Simulation summary

According to DFT (PBEsol), a Ga substitutional on In (Ga_{In}) in MgZr₂In (P4/mmm, tetragonal) (1-in-8 replacement) has a mean density of states in a window of roughly ±0.4 eV centred on E_F of 0.814 states/eV per atom.
At the WC level, ordered In₀.₈₇₅Al₀.₁₂₅ (Fm3̄m, cubic) (remark: doubtful) shows a mean density of states in a window of roughly ±0.4 eV centred on E_F of 0.576 states/eV per atom.
At the optB88-vdW level, a neutral interstitial N atom (Nᵢ) in Zr₃IrRh₂Zn₃ (P31m, trigonal) (27-atom supercell) shows a mean density of states in a window of roughly ±0.4 eV centred on E_F of 0.666 states/eV per atom.
At the hybrid DFT (HSE06) level, HfNb₂IrO₈ (Cmmm, orthorhombic) shows a mean density of states in a window of roughly ±0.4 eV centred on E_F of 0.120 states/eV per atom.
At the hybrid DFT (HSE06) level, a neutral Ru-on-Nb antisite in Nb2RuPd5 (Pbam) (32-atom cell) shows a mean density of states in a window of roughly ±0.4 eV centred on E_F of 0.389 states/eV per atom.
According to DFT-LDA, a Hg substitutional on In (Hg_{In}) in Ta₇In (Cmmm, orthorhombic) (25% Hg doping) has a mean density of states in a window of roughly ±0.4 eV centred on E_F of 0.839 states/eV per atom.
According to DFT (r2SCAN), a Be substitutional on O (Be_{O}) (site 1 of 2) in BaNi₄O₈ (R3̄m, rhombohedral) (1-in-16 replacement) has a mean density of states in a window of roughly ±0.4 eV centred on E_F of 0.205 states/eV per atom, a near-E_F spin polarization of 43.64 %, a total spin moment per cell of 6.617 μ_B and a max. atomic spin moment m_s of 1.640 μ_B.
At the r²SCAN+SOC level, NbCrN (P4/nmm) shows a mean density of states in a window of roughly ±0.4 eV centred on E_F of 0.367 states/eV per atom.
According to rVV10, RbO8 (P-1) has a mean density of states in a window of roughly ±0.4 eV centred on E_F of 0.332 states/eV per atom.
At the vdW-DF level, a Li substitutional on Zn (Li_{Zn}) in ordered Mg₀.₅Zn₀.₅Sc (Fm3̄m, cubic) (1-in-8 replacement) shows a mean density of states in a window of roughly ±0.4 eV centred on E_F of 1.029 states/eV per atom.
According to DFT (r2SCAN), a Sc substitutional on Y (Sc_{Y}) (6-fold site) in YNi₃Ga₂ (P6/mmm, hexagonal) (1-in-6 replacement) has a mean density of states in a window of roughly ±0.4 eV centred on E_F of 0.523 states/eV per atom.
At the BEEF-vdW level, ZrTaC₂ (R3̄m, rhombohedral) shows a mean density of states in a window of roughly ±0.4 eV centred on E_F of 0.269 states/eV per atom.
At the r²SCAN+rVV10 level, a Mn substitutional on Cr (Mn_{Cr}) (next to 8 Cr) in V₃Cr₄ (R3̄, rhombohedral) (1-in-16 replacement) shows a mean density of states in a window of roughly ±0.4 eV centred on E_F of 0.782 states/eV per atom.
At the DFT (PBEsol) level, Nb₁₂Ta₃Mo (Amm2, orthorhombic) shows a mean density of states in a window of roughly ±0.4 eV centred on E_F of 1.300 states/eV per atom and an alloy formation enthalpy from the I4/mmm parent compounds Nb₃Mo and Nb₃Ta of -1.218 meV/atom.
According to vdW-DF, a Fe substitutional on Ni (Fe_{Ni}) in MoNiAl₁₀ (R3̄, rhombohedral) (1-in-4 replacement) has a mean density of states in a window of roughly ±0.4 eV centred on E_F of 0.488 states/eV per atom.
At the rVV10 level, a S substitutional on Te (S_{Te}) (site 4 of 4) in Sn₄AsTe₇ (P3̄m1, trigonal) (1-in-21 replacement) shows a mean density of states in a window of roughly ±0.4 eV centred on E_F of 0.493 states/eV per atom.
At the r²SCAN+SOC level, P substituting for Se (site 4 of 4) in a sheet of Zr3TaSe8 (6.25% P) shows a mean density of states in a window of roughly ±0.4 eV centred on E_F of 0.265 states/eV per atom.
According to DFT (r2SCAN), Ni₂AgSn₄ (C2/m, monoclinic) has a mean density of states in a window of roughly ±0.4 eV centred on E_F of 0.349 states/eV per atom.
According to MS0, a neutral interstitial O atom (Oᵢ) in NbPd₁₄Al (P4/mmm, tetragonal) (32-atom supercell) has a mean density of states in a window of roughly ±0.4 eV centred on E_F of 0.919 states/eV per atom.
According to DFT (PBEsol), a neutral Pd monovacancy (V_{Pd}) in MnPdNi₄ (F4̄3m, cubic) (24-atom supercell) has a mean density of states in a window of roughly ±0.4 eV centred on E_F of 1.441 states/eV per atom, a near-E_F spin polarization of -19.41 %, a total spin moment per cell of 20.95 μ_B and a max. atomic spin moment m_s of 3.757 μ_B.
According to WC, a neutral Pt monovacancy (V_{Pt}) in Rh₂PtIn (P4/mmm, tetragonal) (32-atom supercell) has a mean density of states in a window of roughly ±0.4 eV centred on E_F of 0.985 states/eV per atom.
According to HSE12s, a Ge substitutional on C (Ge_{C}) (next to 3 Mo and 3 Zr) in Zr₂TiMoC₄ (R3m, rhombohedral) (1-in-16 replacement) (remark: doubtful: the cell, or its vacuum, may be too small for this result) has a mean density of states in a window of roughly ±0.4 eV centred on E_F of 0.154 states/eV per atom.
According to r²SCAN+D3(BJ)-ATM+SOC, a neutral Sc vacancy (site 2 of 2) in Sc3Pd12Sb (P4/mmm) (32-atom cell) has a mean density of states in a window of roughly ±0.4 eV centred on E_F of 0.642 states/eV per atom.
At the hybrid DFT (HSE06) level, a neutral Sb monovacancy (V_{Sb}) in ordered InAs₀.₆Sb₀.₄ (C2/m, monoclinic) (30-atom supercell) shows a mean density of states in a window of roughly ±0.4 eV centred on E_F of 0.358 states/eV per atom.
According to DFT (PBEsol), Mn₂FeCoC₄ (C2, monoclinic) has a mean density of states in a window of roughly ±0.4 eV centred on E_F of 0.590 states/eV per atom, a near-E_F spin polarization of -39.88 % and a max. atomic spin moment m_s of 0.664 μ_B.
According to DFT (PBEsol), WNi3Ga2 (P4/mmm) has a mean density of states in a window of roughly ±0.4 eV centred on E_F of 0.651 states/eV per atom.
According to hybrid DFT (HSE06), a Sn substitutional on Al (Sn_{Al}) (next to 1 Al, 10 Fe and 3 Ga) in Fe₇GaAl₄ (P3̄m1, trigonal) (1-in-12 replacement) (remark: doubtful: the run may have ended in a false, metastable or unconverged electronic or spin state) has a mean density of states in a window of roughly ±0.4 eV centred on E_F of 0.266 states/eV per atom, a near-E_F spin polarization of -33.93 %, a total spin moment per cell of 51.99 μ_B and a max. atomic spin moment m_s of 2.856 μ_B.
According to AM05, Ti4GaC3 (P63/mmc) has a mean density of states in a window of roughly ±0.4 eV centred on E_F of 0.265 states/eV per atom.
According to DFT (r2SCAN), Ru substituting for Co in Ir3Co (Pmmm) (12.5% Ru) has a mean density of states in a window of roughly ±0.4 eV centred on E_F of 0.964 states/eV per atom, a near-E_F spin polarization of -7.45 %, a total spin moment per cell of 14.4 μ_B and a max. atomic spin moment m_s of 1.911 μ_B.
At the DFT (r2SCAN) level, neutral Nb on the Ti site (Nb_{Ti}) in TiNb₅Al₂C₄ (P3̄m1, trigonal) (48-atom supercell) shows a mean density of states in a window of roughly ±0.4 eV centred on E_F of 0.277 states/eV per atom.
According to HSE12, Co₂NiCu₃Al₆ (P1, triclinic) has a mean density of states in a window of roughly ±0.4 eV centred on E_F of 0.169 states/eV per atom, a near-E_F spin polarization of -9.89 % and a max. atomic spin moment m_s of 1.522 μ_B.
According to r²SCAN-L, TiMo₃W₂PtAl (Pm, monoclinic) has a mean density of states in a window of roughly ±0.4 eV centred on E_F of 0.936 states/eV per atom and an alloy formation enthalpy from the Pmm2 parent compounds TiMo₅PtAl and TiW₅PtAl of 5.834 meV/atom.